DFT results

r2SCAN+rVV10 run on Fm-3m Yb(110) on P-4m2 HgCdTe2(112) [zincblende (110)], fit 2 finished: minimum interfacial distance = 2.94 Å, interface dipole potential = -1.25 eV
r2SCAN+rVV10 run on Ag₃Sn(001) (Pmmn) on top of MgTa₂O₆(100) (P4₂/mnm) finished: minimum interfacial distance = 2.28 Å, interface dipole potential = -0.436 eV